compound & symmetry & system & method & result & measured \\
\hline
orthorhombic Ge₃Si & Pmma, #51 & (010)-plane biaxial strain: -1.5% & PET-MAD-S 1.6 (machine-learned potential) & lowest optical-branch frequency at the BZ center (negative for an imaginary mode) 70.31 cm⁻¹ & - \\
rhombohedral K₂SrGeCl₆ & R3, #146 & - & HSE & theoretical band gap 4.93 eV & - \\
cubic MgAuCuGa & F4̄3m, #216 & - & HSE12s & elastic modulus C44 53.55 GPa; Poisson's ratio νH in the Hill approximation 0.374 & - \\
cubic AuGa₇ & Fm3̄m, #225 & - & HSE & atomic volume 18.1 Å3/atom & - \\
tetragonal HfV₂N & P4/nmm, #129 & - & HSE & lowest optical-branch frequency at the BZ center (negative for an imaginary mode) -131.5 cm⁻¹ & - \\
BeSe & P42/mnm & +1% uniaxial strain along [001] & HSE & theoretical band gap 3.75 eV & unstrained BeSe (F-43m): band gap 4.2 eV \\
monoclinic PbZn₃TeSe₃ & Pm, #6 & - & GGA-PBEsol & ΔHf -0.45 eV per atom & - \\
Pb3Zn2STe4 & Cm & - & r2SCAN+SOC & hole conductivity effective mass (directional harmonic mean) 0.635 mₑ & - \\